A slab model of the (001) surface of AuGa (about 9 Å thick, with In for the outermost Ga) was studied in r2SCAN, where its calculated VBM–CBM gap equals 0.00 eV. the (110) Sc4AlN5 surface (space group C2/m, monoclinic) (8.8 Å film) was studied in PBEsol, where its specific surface energy equals 2.91 J m-2. Within HSE06, the (001) surface of VF2 (space group P42/mnm) (8.2 Å film) is found to have a total magnetic moment per atom of 1.00 Bohr magnetons per atom. Within PBE, the neutral Li vacancy in Li2MgMn3O8 (space group R-3m, rhombohedral) (56-atom cell, from the pure elements) is found to have a ΔEf of 4.59 eV. A N atom occupying a B lattice site in LiB2C4 (space group Cmmm, orthorhombic) (1 in 8) was studied in PBE, where its average DOS within approximately ±0.4 eV of the Fermi level equals 0.102 states/eV per atom. An In atom occupying a Mo lattice site (site 1 of 4) in MoSSe (space group P3m1, trigonal) (1 in 12) was studied in PET-OMat-S+D3(BJ) (machine-learned potential), where its substitution energy E_sub equals 4.17 eV. the (010) chromium tantalate surface (space group Cmmm, orthorhombic) (9.8 Å film) was studied in PBE, where its work function equals 5.24 eV. Within PBEsol, a Ca atom occupying a Sr lattice site in strontium digallide (space group P6/mmm, hexagonal) (1 in 8) is found to have an average DOS within approximately ±0.4 eV of the Fermi level of 0.453 states/eV per atom. The (100) surface of PdNiSi2 (space group Pmn21) (5.1 Å film) was studied in PBE, where its ⟨dNN⟩ equals 2.301 Å, its geometric slab thickness excluding atomic radii equals 3.440 Å and its minimum distance between any two atoms equals 2.250 Å. A nanosheet of Mo3SeS5 (space group Cm, monoclinic) (2 layers) was studied in MACE-MPA-0+D3(BJ) (machine-learned potential), where its cleavage energy Ecl equals 0.59 J m-2. Within LDA, Re substituting for W in NbWS2Te2 (space group P-6m2) (1 in 4) (remark: doubtful: it includes the strain energy of another functional's geometry) is found to have a substitution energy E_sub of 1.69 eV. Within PET-OMAD-S+D3(BJ) (machine-learned potential), the (0001) phenacite-type germanium nitride surface (7.8 Å film) is found to have a specific surface energy of 2.41 J m-2. In3Ga2AlN6 (space group P3m1, trigonal) was studied in HSE06@PBE, where its calculated largest gap near EF equals 1.352 eV and its calculated electronic gap between occupied and empty levels equals 1.352 eV. Within rev-vdW-DF2, the (11-20) Hg2Zn3S5 surface (space group R3m, rhombohedral) (7.8 Å film) is found to have a VBM depth below vacuum of 6.00 eV. Within MACE-MPA-0 (machine-learned potential), MgZn4S5 (space group I-4) (remark: without LO-TO splitting) is found to have a highest phonon wavenumber at q = 0 (without LO–TO splitting) of 328 cm⁻¹. Within vdW-DF-cx, a neutral Al antisite on the P site in In2AlPAs2 (space group Cm, monoclinic) (36-atom cell, from the pure elements) (remark: doubtful: it includes the strain energy of another functional's geometry) is found to have a ΔEf of 2.71 eV.